First-principles data

1. bismuth nickel titanium oxide Bi16Ni7TiO48 [C2/m, No. 12]: r²SCAN+U incompressibility 155 GPa
2. Ti2VPt5 [Ibam], (021) surface: the study of adsorption in HSE06 (starting from r²SCAN's structures) E_ads of CO (HSE06) -1.515 eV